Crystal & Space group & System & Method & Result \\
\hline
ordered PbSe$_{0.75}$Te$_{0.25}$ & - & atomically thin sheet & GW (G0W0@r2SCAN) & calculated min. direct gap 1.986 eV \\
Hg$_3$BeS$_4$ & P-43m, #215 & under biaxial strain of +2.4% in the (001) plane, other dimensions fixed & M06-SX & calculated min. direct gap 1.516 eV \\
magnesium gallate & R3m, #160 & - & LDA & calculated min. direct gap 2.629 eV \\
Al$_3$Ga$_3$P$_4$N$_2$ & P3m1, #156 & under biaxial strain of -3.6% in the (11-20) plane, other dimensions fixed & PBE0 & calculated min. direct gap 1.442 eV; elastic strain energy 41.89 meV per atom; mean biaxial stress (tension positive) -11.66 GPa \\